DFT results

| crystal | space group | case | theory | work function [eV] | expt. |
|---|---|---|---|---|---|
| Ta2RuOs | #225 | (211)-oriented surface | r2SCAN+rVV10 | 4.38 | - |
| nickeline (NiAs) | P63/mmc | (10-12) surface, no spin | PBEsol | 5.01 | - |
| Zr2Pt2N | #164 | (01-13)-oriented surface | r²SCAN | 3.78 | - |
| Pd5Au4Al | #65 | (131)-oriented surface | PBEsol | 5.03 | - |
| LuZrCo2Si2 | #11 | (20-1)-oriented surface | r²SCAN | 3.73 | - |
| Sc3TeS | P21/m | (10-2) surface | r²SCAN | 3.07 | - |
| NaCo3O6 | #63 | (001)-oriented surface | r²SCAN | 3.50 | - |
| WCo2Zn | #225 | (110)-oriented surface | r²SCAN | 4.79 | - |
| TaPt2 | Cmcm | (110) surface | r²SCAN | 4.11 | - |
| Ti4Ag2SiC2 | #194 | (0001)-oriented surface | r²SCAN | 3.58 | - |
| Na | P42/mnm | (201) surface | r²SCAN | 2.67 | Na (phase not stated): work function 2.75 eV (polycrystal or average over low-index faces) |
| LaCoSi3 | #12 | (10-4)-oriented surface, NM calculation | r²SCAN | 3.80 | - |
| Zr4Au2C3 | #164 | (0001)-oriented surface | r²SCAN | 3.62 | - |
| Zr5CN4 | #166 | (01-18)-oriented surface | r²SCAN | 3.49 | - |
| MgPdIn | F-43m | (210) surface | PBEsol | 4.12 | - |
| YAu4 | #87 | (110)-oriented surface | r²SCAN | 4.82 | - |
| Ti4Mn2CoSn | #166 | (11-20)-oriented surface | r²SCAN | 4.15 | - |
| Li3Sr2Bi | #166 | (11-20)-oriented surface | r2SCAN+rVV10 | 2.69 | - |
| CoAl3 | C2/m | (31-1) surface, no spin | r²SCAN | 4.30 | - |
| CaIr2B2 | #70 | (110)-oriented surface | r2SCAN+rVV10 | 4.66 | - |
| TiMo | #221 | (110)-oriented surface | r²SCAN | 4.61 | - |
| Hf2SbN | #194 | (0001)-oriented surface | r²SCAN | 5.23 | - |
| Al2W3N6 | #182 | (0001)-oriented surface | r²SCAN | 4.28 | - |
| CsHf2Te4 | P2/m | (001) surface | r2SCAN+rVV10 | 0.73 | - |
| Pd5Pb3 | #59 | (001)-oriented surface | r²SCAN | 4.23 | - |
| PrOs2 | Fd-3m | (311) surface | r2SCAN+rVV10 | 3.54 | - |
| fluorite-type CuAl2 | Fm-3m | (210) surface | r²SCAN | 4.30 | - |
| L12 MgAg3 | Pm-3m | (221) surface | r²SCAN | 4.11 | - |
| Co2NiSn3 | #65 | (010)-oriented surface | r²SCAN | 4.42 | - |
| HfW2B4 | #71 | (015)-oriented surface | r²SCAN | 4.43 | - |
| ZrTaS | P4/nmm | (001) surface | r2SCAN+rVV10 | 3.88 | - |
| Nb4Al2C3 | #194 | (0001)-oriented surface | r²SCAN | 4.26 | - |